Computed values

compound & symmetry & case & functional & remark & result \\
\hline
tetragonal perovskite BaTiO3 & - & H(i)^×, supercell size: 40 atoms & DFT-r2SCAN & - & net spin moment of the cell 1 μB; largest spin moment on one atom 0.345 μB \\
WMoSSe3 & #156 & S(Mo)^×, supercell size: 24 atoms & HSEsol & doubtful & net spin moment of the cell 0.500 μB; largest spin moment on one atom 0.122 μB \\
Sc4AlInN6 & #5 & Si(N) (site 1 of 3), 1/24 substitution & DFT (LDA) & doubtful & net spin moment of the cell 0.082 μB; largest spin moment on one atom 0.031 μB \\
InGa2N3 & #8 & V(Ga)^× (site 1 of 4), supercell size: 24 atoms & DFT-r2SCAN & - & net spin moment of the cell 3 μB; largest spin moment on one atom 0.591 μB \\
LuScSi2O7 & C2 & Ga substituting for Si, 1 in 8 & DFT-PBE & - & net spin moment of the cell 0.994 μB; largest spin moment on one atom 0.268 μB \\
Sc2MnSe4 & I41/amd & Cr substituting for Mn, 1 in 4 & DFT-PBE & - & net spin moment of the cell 19 μB; largest spin moment on one atom 4.222 μB \\
cuprite (Cu2O) & - & Cd(Cu), 1/16 substitution & DFT-PBEsol & doubtful & net spin moment of the cell 0.185 μB; largest spin moment on one atom 0.011 μB \\
Fe2Co4InSb & #166 & Hg(In), 1/4 substitution & DFT-r2SCAN & - & net spin moment of the cell 47.02 μB; largest spin moment on one atom 3.171 μB \\
α-BeCl2 & #72 & Te(Cl), Te doping level: 12.5% & DFT (LDA) & - & net spin moment of the cell 1 μB; largest spin moment on one atom 0.369 μB \\
YNbO4 & #13 & Ti(Y), 1/4 substitution & DFT-r2SCAN & - & net spin moment of the cell 1 μB \\
GeSSe & - & neutral S vacancy in a sheet, 36-atom cell & DFT (LDA) & - & net spin moment of the cell 0.000 μB; largest spin moment on one atom 0.000 μB \\
YInV2O8 & #82 & v(V)^× (site 2 of 2), supercell size: 24 atoms & PBEsol+U & - & net spin moment of the cell 5 μB; largest spin moment on one atom 0.958 μB \\
wurtzstannite Ag2ZnSnS4 & - & As(S) (site 1 of 3), 1/16 substitution & DFT-r2SCAN & - & net spin moment of the cell 1 μB; largest spin moment on one atom 0.228 μB \\
Ca2NH & #164 & V(H)^×, supercell size: 36 atoms & DFT-PBEsol & - & net spin moment of the cell 1 μB; largest spin moment on one atom 0.029 μB \\
T2-MgAl2C2 & - & Sn(Al), 1/12 substitution & DFT-r2SCAN & doubtful & net spin moment of the cell 0.125 μB; largest spin moment on one atom 0.024 μB \\
CuInF4 & C2/m & Sn substituting for In, 1 in 5 & DFT-PBEsol & doubtful & net spin moment of the cell 1 μB; largest spin moment on one atom 0.221 μB \\
SnSi2O6 & #5 & N(O) (site 2 of 3), 1/24 substitution & DFT-PBEsol & - & net spin moment of the cell 1 μB; largest spin moment on one atom 0.488 μB \\
ilmenite-type MnGeO3 & R-3 & Au substituting for Mn, 1 in 8 & DFT (LDA) & - & net spin moment of the cell 4.093 μB; largest spin moment on one atom 4.242 μB \\
wolframite-type MnMoO4 & #13 & Cr(Mo), 1/4 substitution & PBEsol+U & - & net spin moment of the cell 1.995 μB; largest spin moment on one atom 3.440 μB \\
BiSb3Se3Te3 & #8 & P(Se) (next to 3 Bi and 3 Sb), 1/9 substitution & HSE06+D3(BJ) & doubtful & net spin moment of the cell 0.000 μB; largest spin moment on one atom 0.000 μB \\
HfZr2Se6 & #164 & Nb(Zr), Nb doping level: 25% & PBE+D3(BJ) & doubtful & net spin moment of the cell 0.491 μB; largest spin moment on one atom 0.362 μB \\
Hf3SSe5 & P3m1 & neutral Se vacancy (site 4 of 5), 36-atom cell & r²SCAN+D3(BJ) & doubtful: the moment doesn't fit the electron count, so bands are partly filled on this k-mesh & net spin moment of the cell 1.76 μB; largest spin moment on one atom 0.172 μB \\
Cd4S2TeSe & Pmm2 & Sb substituting for Se, 1 in 4 & DFT-r2SCAN & - & net spin moment of the cell 1 μB; largest spin moment on one atom 0.245 μB \\
Pt4SSe7 & - & Fe(Pt) (site 1 of 3) in a sheet, 1/8 substitution & DFT-PBEsol & - & net spin moment of the cell 1.999 μB; largest spin moment on one atom 1.829 μB \\
WMo3S3Se5 & #156 & Sb(S) (site 2 of 3), 1/9 substitution & DFT-PBEsol & doubtful & net spin moment of the cell 0.006 μB; largest spin moment on one atom 0.002 μB \\
GeSi3O8 & P-4 & Ga substituting for Si (site 1 of 2), 1 in 6 & PBEsol+D3 & - & net spin moment of the cell 1 μB; largest spin moment on one atom 0.267 μB \\
WSSe & #187 & W(Se)^×, supercell size: 24 atoms & DFT (LDA) & doubtful & net spin moment of the cell 0.103 μB; largest spin moment on one atom 0.058 μB \\
ZrTiO4 & #26 & P(O) (next to 2 Zr), P doping level: 6.25% & r²SCAN+rVV10 & - & net spin moment of the cell 1 μB; largest spin moment on one atom 0.354 μB \\
Li2TaNbO6 & #146 & V(Nb)^×, supercell size: 40 atoms & DFT-PBE & - & net spin moment of the cell 5 μB; largest spin moment on one atom 0.844 μB \\
Ge3SiO8 & #65 & Ag(Si), 1/4 substitution & DFT-PBE & - & net spin moment of the cell 1 μB; largest spin moment on one atom 0.367 μB \\
Cd2SSe & #156 & As(S) (site 2 of 2), As doping level: 25% & DFT-HSE06 & doubtful & net spin moment of the cell 0.000 μB; largest spin moment on one atom 0.000 μB \\
GeSiO4 & #20 & V(Si)^×, supercell size: 24 atoms & DFT-PBEsol & - & net spin moment of the cell 4 μB; largest spin moment on one atom 0.805 μB \\